Simulation summary

CuAu-ordered GaAlAs₂ (No. 115) was studied in PET-MAD-S 1.6 (machine-learned potential), where its ΔE vs. R3m order equals 0.731 meV/atom.